Simulation summary

SnSiGe2 (P3m1), (11-20) surface, 6.2 Å film, hydrogen-capped
functional: PBE
calculated electronic band gap: 1.7 eV

InVC2 (P63mc, no. 186), (10-10) surface, 8.9 Å thin film
functional: PBEsol
remark: doubtful: the gap is so narrow that the bands may be crossed or inverted
calculated electronic band gap: 0.0 eV

CdGaAlTe4 (C2, no. 5)
functional: HSE06+D3(BJ)
calculated electronic band gap: 2.1 eV

ordered Hg0.5Mg0.5S (P3m1, no. 156)
functional: HSE06@PBE
calculated electronic band gap: 1.7 eV